Simulation summary

According to SCAN, rhombohedral germanium telluride (+1.5% [11-20] uniaxial strain, lateral dimensions fixed) has a strain energy of 1.897 meV/atom and a uniaxial stress (tension positive) of 1.525 GPa.